r²SCAN predicts that Sc6BiAs2Te3 (C2/m) has a σ_abs/V for a small spherical nanoparticle in water at λ = 400–700 nm of 12 μm²/μm³ and a σ_abs/V for a small spherical nanoparticle in water at λ = 700–1350 nm of 9.0 μm²/μm³.
r²SCAN gives Zr6Ni2N (C2/m) a σ_abs/V for a small spherical nanoparticle in water at λ = 400–700 nm of 16 μm²/μm³ and a σ_abs/V for a small spherical nanoparticle in water at λ = 700–1350 nm of 4.6 μm²/μm³.
r2SCAN+U gives Na4ZnCr3O8 (R-3m) a σ_abs/V for a small spherical nanoparticle in water at λ = 400–700 nm of 1.4 μm²/μm³ and a σ_abs/V for a small spherical nanoparticle in water at λ = 700–1350 nm of 2.4 μm²/μm³.
r²SCAN predicts that La3Pd2Au3 (Cmcm) has a σ_abs/V for a small spherical nanoparticle in water at λ = 400–700 nm of 20 μm²/μm³ and a σ_abs/V for a small spherical nanoparticle in water at λ = 700–1350 nm of 6.4 μm²/μm³.
r²SCAN gives Rh2CuGe (P4/mmm) a σ_abs/V for a small spherical nanoparticle in water at λ = 400–700 nm of 13 μm²/μm³ and a σ_abs/V for a small spherical nanoparticle in water at λ = 700–1350 nm of 4.7 μm²/μm³.
r²SCAN gives Pt2VGa (P4/mmm) a σ_abs/V for a small spherical nanoparticle in water at λ = 400–700 nm of 9.8 μm²/μm³ and a σ_abs/V for a small spherical nanoparticle in water at λ = 700–1350 nm of 4.4 μm²/μm³.
r²SCAN predicts that Sc2RuRh (P4/mmm) has a σ_abs/V for a small spherical nanoparticle in water at λ = 400–700 nm of 17 μm²/μm³ and a σ_abs/V for a small spherical nanoparticle in water at λ = 700–1350 nm of 7.4 μm²/μm³.
r²SCAN predicts that V15Rh (Pm-3m) has a σ_abs/V for a small spherical nanoparticle in water at λ = 400–700 nm of 10 μm²/μm³ and a σ_abs/V for a small spherical nanoparticle in water at λ = 700–1350 nm of 4.7 μm²/μm³.
r2SCAN+rVV10 gives Ca7Sb3N2 (I4/mmm) a σ_abs/V for a small spherical nanoparticle in water at λ = 400–700 nm of 2.8 μm²/μm³ and a σ_abs/V for a small spherical nanoparticle in water at λ = 700–1350 nm of 11 μm²/μm³.
r²SCAN gives Ca2FeAuN (P4/mmm) a σ_abs/V for a small spherical nanoparticle in water at λ = 400–700 nm of 24 μm²/μm³ and a σ_abs/V for a small spherical nanoparticle in water at λ = 700–1350 nm of 9.0 μm²/μm³.
r²SCAN gives Zr2Rh3Ge (P63/mmc) a σ_abs/V for a small spherical nanoparticle in water at λ = 400–700 nm of 12 μm²/μm³ and a σ_abs/V for a small spherical nanoparticle in water at λ = 700–1350 nm of 3.1 μm²/μm³.
r²SCAN predicts that Ba2Zn6Si3 (P-62m) has a σ_abs/V for a small spherical nanoparticle in water at λ = 400–700 nm of 9.3 μm²/μm³ and a σ_abs/V for a small spherical nanoparticle in water at λ = 700–1350 nm of 3.7 μm²/μm³.
r²SCAN predicts that ZrTa5C5 (C2/m) has a σ_abs/V for a small spherical nanoparticle in water at λ = 400–700 nm of 14 μm²/μm³ and a σ_abs/V for a small spherical nanoparticle in water at λ = 700–1350 nm of 5.8 μm²/μm³.
r²SCAN predicts that Y2RhP (Amm2) has a σ_abs/V for a small spherical nanoparticle in water at λ = 400–700 nm of 14 μm²/μm³ and a σ_abs/V for a small spherical nanoparticle in water at λ = 700–1350 nm of 5.4 μm²/μm³.
r²SCAN gives Ni2CuSb (Fm-3m) a σ_abs/V for a small spherical nanoparticle in water at λ = 400–700 nm of 17 μm²/μm³ and a σ_abs/V for a small spherical nanoparticle in water at λ = 700–1350 nm of 12 μm²/μm³.
r²SCAN gives FeRh7 (Fm-3m) a σ_abs/V for a small spherical nanoparticle in water at λ = 400–700 nm of 7.3 μm²/μm³ and a σ_abs/V for a small spherical nanoparticle in water at λ = 700–1350 nm of 1.6 μm²/μm³.
r²SCAN predicts that ZrGa2Al (I-4m2) has a σ_abs/V for a small spherical nanoparticle in water at λ = 400–700 nm of 7.2 μm²/μm³ and a σ_abs/V for a small spherical nanoparticle in water at λ = 700–1350 nm of 5.7 μm²/μm³.
r²SCAN predicts that ScPt (Cmcm) has a σ_abs/V for a small spherical nanoparticle in water at λ = 400–700 nm of 24 μm²/μm³ and a σ_abs/V for a small spherical nanoparticle in water at λ = 700–1350 nm of 4.5 μm²/μm³.
r²SCAN gives Sc2Cu2In (P42/mnm) a σ_abs/V for a small spherical nanoparticle in water at λ = 400–700 nm of 19 μm²/μm³ and a σ_abs/V for a small spherical nanoparticle in water at λ = 700–1350 nm of 5.9 μm²/μm³.
r²SCAN predicts that MgV4Rh5 (P4/mmm) has a σ_abs/V for a small spherical nanoparticle in water at λ = 400–700 nm of 9.4 μm²/μm³ and a σ_abs/V for a small spherical nanoparticle in water at λ = 700–1350 nm of 3.2 μm²/μm³.
r²SCAN predicts that Hf2AlN (R-3m) has a σ_abs/V for a small spherical nanoparticle in water at λ = 400–700 nm of 13 μm²/μm³ and a σ_abs/V for a small spherical nanoparticle in water at λ = 700–1350 nm of 5.5 μm²/μm³.
r²SCAN predicts that Y3RhPt2GaSn2 (Amm2) has a σ_abs/V for a small spherical nanoparticle in water at λ = 400–700 nm of 11 μm²/μm³ and a σ_abs/V for a small spherical nanoparticle in water at λ = 700–1350 nm of 5.9 μm²/μm³.
r²SCAN predicts that V4Rh5In (P4/mmm) has a σ_abs/V for a small spherical nanoparticle in water at λ = 400–700 nm of 9.1 μm²/μm³ and a σ_abs/V for a small spherical nanoparticle in water at λ = 700–1350 nm of 3.1 μm²/μm³.
r²SCAN predicts that VRhH (P4/mmm) has a σ_abs/V for a small spherical nanoparticle in water at λ = 400–700 nm of 8.9 μm²/μm³ and a σ_abs/V for a small spherical nanoparticle in water at λ = 700–1350 nm of 3.5 μm²/μm³.
r²SCAN predicts that La3Rh2Cu2Si4 (Immm) has a σ_abs/V for a small spherical nanoparticle in water at λ = 400–700 nm of 18 μm²/μm³ and a σ_abs/V for a small spherical nanoparticle in water at λ = 700–1350 nm of 6.4 μm²/μm³.
r²SCAN gives Rh4B3 (R-3m) a σ_abs/V for a small spherical nanoparticle in water at λ = 400–700 nm of 14 μm²/μm³ and a σ_abs/V for a small spherical nanoparticle in water at λ = 700–1350 nm of 4.6 μm²/μm³.
r²SCAN gives Ca3Cu6Ga2 (Im-3m) a σ_abs/V for a small spherical nanoparticle in water at λ = 400–700 nm of 26 μm²/μm³ and a σ_abs/V for a small spherical nanoparticle in water at λ = 700–1350 nm of 6.1 μm²/μm³.
r2SCAN+rVV10 gives LaYGeSe (R3m) a σ_abs/V for a small spherical nanoparticle in water at λ = 400–700 nm of 14 μm²/μm³ and a σ_abs/V for a small spherical nanoparticle in water at λ = 700–1350 nm of 6.7 μm²/μm³.
r²SCAN gives Ca2Y2Zn3 (R-3m) a σ_abs/V for a small spherical nanoparticle in water at λ = 400–700 nm of 24 μm²/μm³ and a σ_abs/V for a small spherical nanoparticle in water at λ = 700–1350 nm of 8.4 μm²/μm³.
r²SCAN predicts that Ca2Au4ZnGa3 (P-4m2) has a σ_abs/V for a small spherical nanoparticle in water at λ = 400–700 nm of 25 μm²/μm³ and a σ_abs/V for a small spherical nanoparticle in water at λ = 700–1350 nm of 4.6 μm²/μm³.
r²SCAN gives ZrRuRhAl (F-43m) a σ_abs/V for a small spherical nanoparticle in water at λ = 400–700 nm of 11 μm²/μm³ and a σ_abs/V for a small spherical nanoparticle in water at λ = 700–1350 nm of 3.7 μm²/μm³.
r²SCAN predicts that InSn (P4/mmm) has a σ_abs/V for a small spherical nanoparticle in water at λ = 400–700 nm of 4.1 μm²/μm³ and a σ_abs/V for a small spherical nanoparticle in water at λ = 700–1350 nm of 1.4 μm²/μm³.